{"compound": "amorphous Al2O3 with 7.2 F per nm²", "system": "ligand transfer F* + SiCl4 → Cl* + SiFCl3, which hands Cl to a top Al atom (originally bonded to 2 O and 2 F), 1.11 nm² cell", "method": "ωB97M-V//r2SCAN+rVV10", "remark": "not checked against measurements; one patch of a glass that a learned potential made; the surface is metastable, as it has a lower form", "adsorption energy of the unreacted molecule (negative = exothermic) [eV]": -0.57, "ΔE_rxn (separated reactants → separated products) [eV]": -0.32, "reaction energy before product desorption, relative to the separated reactants [eV]": -0.68, "desorption energy of the volatile product [eV]": 0.36}
{"compound": "gas-phase dissociative electron attachment e⁻ + ReO(NMe2) → Re(NMe2) + O⁻", "method": "CCSD(T)//ωB97X-D3(BJ)", "remark": "not checked against measurements; some of this molecule's thresholds have a large triples correction", "thermochemical threshold at 0 K [eV]": 5.53}
{"compound": "Σ17 (223)[1-10] symmetric tilt grain boundary in bcc Nb", "method": "r2SCAN", "remark": "this method missed its lab check", "GBE [J/m^2]": 0.929, "excess volume divided by interface area, δV [angstrom]": 0.07}
{"compound": "InGaZnO4 with an amorphous structure", "system": "O atom (bonded to 3 Ga; 3.98 Å from the defect) at an O vacancy (charge 0; the missing O was bonded to 2 Ga and 1 Zn; nearest metals Ga at 1.6 Å, Zn at 1.6 Å, Ga at 1.7 Å, Zn at 3.1 Å and In at 3.3 Å)", "method": "HSE06 on r2SCAN geometries", "remark": "such values missed their lab check; a learned potential made the glass", "electric quadrupole coupling constant C_Q of the O-17 nucleus [MHz]": 5.82}
{"compound": "an isolated pair of neutral Co and Rh atoms", "system": "lowest electronic state found, the interaction energy over the bare nuclei's repulsion", "method": "scalar-relativistic r2SCAN", "remark": "not checked against measurements", "φ(r = 0.7 Å)": 0.0219, "φ(r = 0.8 Å)": 0.0142}
{"compound": "Ru (30-34)", "space_group": "P63/mmc", "system": "vicinal surface without reconstruction, (10-11) terraces ending in two closely spaced planes, edge termination ranked second in stability by PBEsol, whose most undercoordinated atom is 7-coordinate Ru", "method": "PBEsol", "remark": "not checked against measurements", "work function [eV]": 4.89, "experiment": "Ru (hcp, P63/mmc): work function = 4.68 eV (polycrystal)"}
{"compound": "free pair of neutral silicon and ruthenium atoms", "system": "b = 0 trajectory on the lowest electronic state found, as a function of relative translational energy", "method": "scalar-relativistic PBE0", "remark": "not checked against measurements", "classical turning point at 1000 eV [angstrom]": 0.524, "classical turning point at 3000 eV [angstrom]": 0.3548}
{"compound": "Sn adatom on a free-standing h-BN monolayer with a 21.8° 5-7 grain boundary with B-B bonds", "method": "HSE06+rVV10 on r2SCAN+rVV10 geometries", "remark": "the same calculation in r2SCAN+rVV10 missed its lab check", "E_sheet + E_free atom − E_sheet+atom at the most stable site [eV]": 0.89, "transition-state energy relative to the isolated atom, for passage through the sheet [eV]": 5.27, "relative energy of the deepest site (zero: adatom on pristine sheet) [eV]": -0.36, "energy at the through-sheet saddle point with respect to an adatom on the defect-free sheet [eV]": 5.80}
{"compound": "methyl-functionalized amorphous SiO2 (model of SiOCH) with 2.8 Si-CH3/nm² and 1.4 OH/nm²", "system": "reaction O-[C4H12NSi]* + HfCl4 → O-HfCl3* + [C4H12NSi]Cl at a full inhibitor layer of bis(dimethylamino)dimethylsilane (bound by SiMe2(NMe2)2 + H* → SiC4H12N* + C2H7N; 0.7 per nm²), 1.45 nm² slab cell, gas phase at 10 Pa", "method": "transition-state theory on optB88-vdW//r2SCAN+rVV10", "remark": "not checked against measurements; one patch of a glass that a learned potential made; the slab may have a lower form; with estimated vibrations", "common logarithm of the net per-site reaction rate in s⁻¹ at 150 °C, competition from other reactions ignored": -14.6, "common logarithm of the net per-site reaction rate in s⁻¹ at 250 °C, competition from other reactions ignored": -11.8, "common logarithm of the net per-site reaction rate in s⁻¹ at 350 °C, competition from other reactions ignored": -9.9}
{"compound": "gaseous AlMe(NH2)2", "method": "PBE0-D3(BJ)", "dipole moment of the molecule, μ [D]": 0.46, "highest occupied molecular orbital eigenvalue, ε_HOMO [eV]": -6.83, "calculated ε_LUMO − ε_HOMO [eV]": 6.35, "ZPVE [kJ mol⁻¹]": 227.6, "standard molar entropy at 298 K [J/(mol K)]": 339, "harmonic IR peak position of the most intense band [cm-1]": 366}
{"compound": "Rb-Hg compound Rb2Hg7", "space_group": "P-3m1", "system": "structure optimized with r2SCAN", "method": "r2SCAN+SOC", "(ρ₀λ)_a, constant mean free path [×10⁻¹⁶ Ω m²]": 28.4, "ρ₀λ product along c (constant mean free path approximation) [×10⁻¹⁶ Ω m²]": 27.1, "constant-mean-free-path ρλ (harmonic mean over the three principal axes) [×10⁻¹⁶ Ω m²]": 28.0}
{"compound": "m-ZrO2", "system": "H interstitial defect (H_i), charge state +1", "method": "r2SCAN", "remark": "such values missed their lab check", "initial-state O 1s BE shift vs. pristine bulk (one atom, 2.9 Å from defect center) [eV]": 0.16, "initial-state O 1s BE shift vs. pristine bulk (one atom, 3.2 Å from defect center) [eV]": 0.13, "initial-state O 1s BE shift vs. pristine bulk (one atom, 3.8 Å from defect center) [eV]": 0.29, "initial-state O 1s BE shift vs. pristine bulk (one atom, 4.2 Å from defect center) [eV]": 0.31, "initial-state O 1s BE shift vs. pristine bulk (one atom, 4.6 Å from defect center) [eV]": 0.31}
{"compound": "NbAs", "space_group": "I41md", "system": "free-standing 0.59 nm thick (001) film, 4 atomic layers, unlike faces with the top one Nb-terminated, with 8.3 N atoms/nm² adsorbed in an ordered layer on the top face", "method": "r2SCAN", "remark": "this method missed its lab check on elements' work functions", "average work function of the top and bottom surfaces [eV]": 5.91}
{"compound": "amorphous oxide of In and Zn in the atomic ratio 5:1", "system": "Zn atom (bonded to 4 O at 1.89 to 2.01 Å), melt-quench model no. 2, without defects", "method": "r2SCAN", "remark": "such values missed their lab check; a learned potential made the glass", "electric quadrupole interaction constant C_Q(⁶⁷Zn) [MHz]": -14.5, "quadrupolar asymmetry parameter ηQ": 0.80}
{"compound": "Si–Si oxidation by HO2⁻(aq) in silicon modeled as the SiH2(OH)-Si(SiH3)3 cluster", "system": "with 3 extra water molecules treated explicitly, 1 mol L⁻¹ etchant, oxidation via a multistep mechanism", "method": "ωB97M-V/SMD//B3LYP-D4", "remark": "this method missed its lab check", "gas-phase electronic term ΔE‡_gas of the Gibbs energy of activation at 25 °C [kJ mol⁻¹]": 6.8, "implicit solvation contribution to the free energy barrier at 25 °C [kJ mol⁻¹]": 21.7, "ZPE correction to the activation free energy at 25 °C [kJ mol⁻¹]": 1.8, "thermal contribution to the activation enthalpy (excluding zero-point energy) at 25 °C [kJ mol⁻¹]": -2.8, "entropy term (-TΔS) of the free energy barrier at 25 °C [kJ mol⁻¹]": 6.1}
{"compound": "NbCl5 + SiH4 → Nb(SiH3)Cl4 + HCl (silylation, gas phase)", "method": "transition-state theory with Eckart tunneling on ωB97M-V//ωB97X-D3(BJ)", "remark": "not checked against measurements", "log10 of the bimolecular rate constant in cm³/(molecule·s) at 100 °C (high-pressure limit)": -30.7, "log10 of the bimolecular rate constant in cm³/(molecule·s) at 200 °C (high-pressure limit)": -26.9, "log10 of the bimolecular rate constant in cm³/(molecule·s) at 300 °C (high-pressure limit)": -24.4, "log10 of the bimolecular rate constant in cm³/(molecule·s) at 400 °C (high-pressure limit)": -22.5}